Computed values

| Compound | Space group | System | Method | Remark | Result |
|---|---|---|---|---|---|
| Al (aluminum) | #225 | B-N interstitial pair, 108-site supercell | PBEsol on rescaled r²SCAN geometries | not checked against measurements; takes r2SCAN's k-mesh correction, which is too large for this functional; only an order of magnitude, with no vibrational entropy | log₁₀ K_eq for the pairing reaction X + Y ⇌ XY at 100 °C (dilute limit, concentrations normalized per host atom) 3.9; log₁₀ K_eq for the pairing reaction X + Y ⇌ XY at 400 °C (dilute limit, concentrations normalized per host atom) 2.7 |
| a-In-Ga-O (cation ratio In:Ga = 3:1) | - | O atom (bonded to 2 In and 1 Ga; 2.89 Å from the defect) (the lower in coupling of 2 such) at an O vacancy holding one H (charge -1; as H on metal; the missing O was bonded to 1 In and 2 Ga; nearest metals Ga at 1.8 Å, In at 2.0 Å, Ga at 2.7 Å, Ga at 3.0 Å and Ga at 3.5 Å) | LAK on r²SCAN geometries | such values missed their lab check; a learned potential made the glass; it may ionize in a larger cell; metals trap two of the electrons, and in HSE06 such forms are almost never as stable as charge +1 | ¹⁷O NMR quadrupolar coupling parameter C_Q -4.76 MHz |
| hydroxylated α-Al₂O₃(0001) surface with 15.3 bridging OH groups per nm² | - | Cl atom (in BCl; bonded to B) of the adsorbed product of the step O-H* + O-BCl2* → (O)2BCl* + HCl (earlier: BCl3 binds at O-H and loses Cl as HCl), coverage 0.73 per nm² | HSE06 ΔSCF on r²SCAN+rVV10 geometries | not checked against measurements; the product may have lower forms | Cl 2p3/2 XPS chemical shift referenced to the Cl atom bonded to B in the free BCl₃ molecule -2.85 eV |
| clean (-111) facet of m-ZrO₂ | - | etch step *Zr + *OH + HCl(g) → *Zr-Cl + H2O(g) (HCl turning OH into H2O; once the site has reacted with 1 HCl), 1.33 nm² cell | ωB97M-V//r²SCAN+rVV10 | not checked against measurements | energy barrier from the adsorbed state 0.06 eV; transition-state energy vs. reactants at infinite separation -0.39 eV; E_a,rev (from the adsorbed products) 0.48 eV |
| interstitial H in amorphous In-Ga-Zn oxide (In:Ga:Zn = 1:4:1) | - | mean over samples | r²SCAN + transition-state theory | a learned potential made the glass; the activation energy is too high, to judge by measurements | log D (base 10, D in cm²/s) for the +1 charge state at 100 °C -19.8; log D (base 10, D in cm²/s) for the +1 charge state at 200 °C -15.9; log D (base 10, D in cm²/s) for the +1 charge state at 300 °C -13.3; log D (base 10, D in cm²/s) for the +1 charge state at 400 °C -11.5 |
| bare Rh(111) | - | surface Rh atom (bonded to 9 Rh, and to Ta of the adsorbate; level with the adsorbate-free surface's top heavy atom) beside intact adsorbed TaF5, coverage 1.01 per nm² | r²SCAN on r²SCAN+rVV10 geometries | - | net Bader charge of the rhodium atom in the ground state -0.37 e; QTAIM charge of Rh in the presence of the core hole, including the hole's charge -0.44 e |
| Ru (ruthenium) | #194 | freestanding (10-10) thin film (t = 1.17 nm), 10 atomic layers, both faces Ru-terminated and cut 0.78 Å above the next layer, with 8.7 O atoms/nm² adsorbed in an ordered layer on the top face | r²SCAN | magnetic here, unlike the bulk, perhaps spuriously; functionals differ widely on its moments | density of states at the Fermi energy per conductor atom 0.938 states/(eV atom) |
| breakdown of CH₃C(CH)CH already adsorbed on Al/Ni-terminated NiAl(110) into CH₃CCH* and CH* | - | - | rev-vdW-DF2 | this method missed its lab check | activation barrier relative to the adsorbed reactant 1.00 eV |
| CHCHCHCHCCH* + O* -> CHCCHCHCCH* + OH* on Mo (111) | - | - | RPBE//rev-vdW-DF2 | - | activation barrier from reactants adsorbed at infinite separation 1.32 eV |
| CH₃C adsorbed on Si-terminated PtSi(011) (axes b < a < c) | - | - | rev-vdW-DF2 | the surface itself rearranges | Bader net charge Q_ads -1.29 e; ΔWF on adsorption, 1.58 nm² per adsorbate -0.26 eV; highest harmonic wavenumber of the adsorbate 2976 cm-1 |
| reaction Zn(C₂H₅)₂(g) + SiH₄(g) → Zn(C₂H₅)(SiH₃)(g) + C₂H₆(g) | - | - | ωB97M-V//ωB97X-D3(BJ) | - | Eckart tunneling coefficient of the highest-lying transition state at 100 °C 6.2; Eckart tunneling coefficient of the highest-lying transition state at 200 °C 2.6; Eckart tunneling coefficient of the highest-lying transition state at 300 °C 1.9; Eckart tunneling coefficient of the highest-lying transition state at 400 °C 1.6 |
| gas-phase dissociative ionization e⁻ + SnMe(NMe2) → Sn(NMe2)⁺ + CH3 + 2 e⁻ | - | - | r²SCAN-D4//ωB97X-D3(BJ) | not checked against measurements | 0 K thermochemical limit for the reaction 8.65 eV |
| monoclinic (P21/c) ZrO2 with Si on 6.25% of the cation sites | - | clamped to the polar phase's (111) plane at -1% biaxial strain, in its own lowest orientation, one quasi-random Zr30Si2O64 cell | HSE06 on r²SCAN+rVV10 geometries | not checked against measurements; the monoclinic phase is strongly distorted | highest occupied electronic level measured from that of the polar Pca2_1 film, with energies lined up at the anions -0.18 eV; conduction-band-minimum shift from the polar Pca21 film's value, anion-aligned 0.11 eV |
| Si(111), with one H on each top Si atom, then modified (added H: 6.9 per nm²) | - | recoil ejection of SiH3 from the surface, kick along the outward normal to the group SiH3 as a whole, which has 1 Si-Si bond to the surface and whose Si lies 0.68 Å below the highest atom, 1.15 nm² cell at 0 K, one trajectory after a recoil of 3.853 eV | r²SCAN molecular dynamics | - | ΔPE at 12.41 fs 0.78 eV; ΔPE at 24.79 fs 1.62 eV; ΔPE at 40.15 fs 2.38 eV; ΔPE at 59.95 fs 3.00 eV; ΔPE at 88.55 fs 3.36 eV |
| H_i in a-In-Ga-Zn-O (In:Ga:Zn = 1:3:2) | - | Fermi level at the conduction band minimum, against ½H2 | HISS | a learned potential made the glass; the activation energy is too high, to judge by measurements | σ(E_f,min + E_m,LR) over samples, q = +1 0.10 eV |
| single N-for-O substitution in an amorphous oxide with cation composition In:Ga:Zn = 2:3:1 | - | at an O site originally bonded to Ga at 1.87 Å, In at 2.12 Å, In at 2.14 Å | HSE06 (relaxed in HSE06) | a learned potential made the glass; not checked against measurements, and a related check on crystals missed; the RPA puts such levels lower in energy; one site in one model | trap depth E_c − E_t (+1/-1) 0.73 eV |
| substrate-free 1L 2H-MoS₂ containing an intralayer S interstitial | - | - | dielectric-dependent range-separated hybrid r²SCAN | - | thermodynamically stable charge state with the Fermi level at mid-gap 0.00 e; maximum stable defect charge q_max 2 e; stable charge state, min. -1 e |
| p(2×2)-O/Ir(111) (0.25 ML, fcc hollow) | - | C atom (bonded to 3 H and N; one of 8 alike) of intact adsorbed Sn(NMe2)4, coverage 0.98 per nm² | r²SCAN on r²SCAN+rVV10 geometries | partly dissociated, with a bond stretched by over 18% | net Bader charge of the carbon atom in the ground state 0.30 e; QTAIM charge of C in the presence of the core hole, including the hole's charge -0.82 e; core-hole-induced increase in the adsorbate's Bader electron count (overestimates CT) 0.57; range of initial-state C 1s core-level shifts among like atoms (max − min) 0.23 eV |
| gaseous Zn(allyl)Me | - | name: (allyl)(methyl)zinc | ωB97X-D3(BJ) | - | length of the shortest bond between central Zn and ligand C 1.942 Å; maximum Zn–C distance (central atom to ligand) 3.703 Å; C-Zn-allyl angle 151 degrees |
| Pt(CO)₂⁻ + Cl dissociation channel of electron attachment to an isolated PtCl(CO)₂ molecule | - | - | r²SCAN-D4//ωB97X-D3(BJ) | not checked against measurements | 0 K thermochemical limit for the reaction 1.12 eV |
| beta-Si3N4 | P63/m | interstitial As, charge +2, 1 unpaired electron, no free-carrier scattering, 1e20 defects/cm³, 300 K, relaxation-time approximation | HSE06 (partly with r²SCAN force constants) + T-matrix and Boltzmann transport | the same calculation in r2SCAN missed its lab check on dopants that give free carriers; the defect's scattering is probably a little low; leaves out scattering by the defect's spin or reorientation; this method makes the pure crystal's conductivity far too high; rough, as an atom is too loosely held to be harmonic | frequency below which phonons contribute 50% of κ_L 4.5 THz; cutoff phonon mean free path for 50% accumulation of κ_lat 230 nm |
| a-In–Ga–Zn–O with cation ratio In:Ga:Zn = 2:1:1 | - | O atom (bonded to 1 In, 1 Ga and 1 Zn; 3.95 Å from the defect) at interstitial H (charge -1; as H on metal; nearest metals Zn at 1.6 Å, Ga at 1.8 Å, In at 3.0 Å, In at 3.2 Å and Zn at 3.3 Å) | LAK on r²SCAN geometries | such values missed their lab check; a learned potential made the glass; usually not the lowest form at this charge; the sign means little, as η is near 1 | ¹⁷O NMR quadrupolar coupling parameter C_Q -4.67 MHz |
| a-SiN:H ([H] = 20 at.%, cell composition Si₄₄N₆₂H₂₆) | - | reaction Si-N + H2 → Si-H + H-N of one molecule with one Si-N bond, at one 1.88 Å bond picked for a low transition state, with the attacked Si bonded to 4 N, and the leaving N to 3 Si at angles of 119° and 129° to the bond, with the molecule beside it, before it reacts | r²SCAN+rVV10 | the glass is a bond-switching model | distance between the attacked Si and the leaving N 1.89 Å; Si(attacked)–H(attacking, from the molecule) distance 3.24 Å; H(attacking)–H(transferred) distance 0.74 Å; leaving N–transferred H separation 2.76 Å |
| an extra Cu atom in silicon-rich hydrogenated amorphous silicon nitride (SiN:H) with 13% H | - | charge +1, Fermi level at mid-gap, mean over cells' lowest sites | HSE06 on r²SCAN geometries | not checked against measurements; the glass is a bond-switching model | E_sol vs. isolated Cu atom -1.75 eV |
| compacted amorphous SiO₂ | - | one triplet O2 molecule, at one cell's bottleneck, in a ring of 7 Si and 7 O atoms, centred 1.87 Å from the nearest atom of the undisturbed glass, closest contact O to O 2.36 Å, at the transition state | r²SCAN+rVV10 | the glass is a bond-switching model; the search can miss sites where the gas takes an electron or reacts | highest harmonic frequency of the guest (host atoms fixed) 1610 cm-1; 2nd highest harmonic eigenfrequency of the guest with the glass immobilised 340 cm-1; harmonic wavenumber ν̃ of the 3rd highest guest mode in a rigid glass matrix 320 cm-1; 4th highest harmonic vibrational wavenumber of the guest in the rigid glass 270 cm-1; 5th highest harmonic vibrational wavenumber of the guest in the rigid glass 230 cm-1 |
| dissociative electron capture by gaseous WOF₂ to give WOF + F⁻ | - | - | PBE0-D3(BJ)//ωB97X-D3(BJ) | not checked against measurements | 0 K thermochemical limit for the reaction 2.66 eV |
| gas-phase reaction AlBrCl2 → AlCl2 + Br | - | - | r²SCAN-D4//PBE0-D3(BJ) | not checked against measurements | molar reaction enthalpy at 298 K 405.5 kJ mol⁻¹ |
| InGaZnO₄ (amorphous) | - | O atom (bonded to 1 In, 1 Ga and 3 Zn at 1.95 to 2.64 Å), defect-free, quenched sample 6 | r²SCAN | such values missed their lab check; a learned potential made the glass | ¹⁷O NMR quadrupolar coupling parameter C_Q -2.76 MHz; asymmetry parameter of the nuclear quadrupole interaction 0.56 |
| bare W(110) versus amorphous Si3N4 with 4.3 NH2 and 4.3 NH per nm² | - | initial uptake of HfCl4 after the inhibitor 1,3-dimethylimidazol-2-ylidene (100 Pa; a full layer wherever it stays), precursor at 10 Pa | transition-state theory on r²SCAN+rVV10 (no better than guessing on published processes) | this method missed its lab check on sticking probabilities; first steps on ideal surfaces, not a film's selectivity; one patch of a glass that a learned potential made; the limits are for a further step that takes 1 s or no time; the slab has a lower form; this approach missed its lab check on selectivity; uptake on Si3N4 may be too high; uptake on W(110) is rough | lower limit of log10 of the uptake-rate ratio W(110)/Si₃N₄ at 150 °C -12.0; lower limit of log10 of the uptake-rate ratio W(110)/Si₃N₄ at 250 °C -13.1; lower limit of log10 of the uptake-rate ratio W(110)/Si₃N₄ at 350 °C -13.9; upper limit of the log10 uptake-rate ratio W(110)/Si₃N₄ at 150 °C -3.4; upper limit of the log10 uptake-rate ratio W(110)/Si₃N₄ at 250 °C -3.6; upper limit of the log10 uptake-rate ratio W(110)/Si₃N₄ at 350 °C -3.7 |
| gas-phase reaction Mo(OEt)6 + NH3 → Mo(NH2)(OEt)5 + EtOH | - | - | PBE0-D3(BJ) | not checked against measurements; the barrier from the reactants' complex may be much higher | single-step enthalpy barrier at 298 K from separated reactants 92.0 kJ mol⁻¹; single-step activation entropy from isolated reactants at T = 298 K, p = 1 bar -173 J/(mol K) |
| rutile tin dioxide | - | W-for-Sn substitution, in the growth that favours it most, with chemical potentials relative to the elements of -0.93 eV for W and 0 eV for Sn | r²SCAN with HSE06 band edges | not checked against measurements | formation energy in the +2 charge state with the Fermi level at the valence band maximum -4.79 eV; E_form (E_F at midgap) -1.94 eV |
| e + GeCl(NH₂) → Cl + Ge(NH₂)+ + 2e (dissociative ionization, gas phase) | - | - | ωB97M-V//ωB97X-D3(BJ) | not checked against measurements | 0 K thermochemical limit for the reaction 10.95 eV |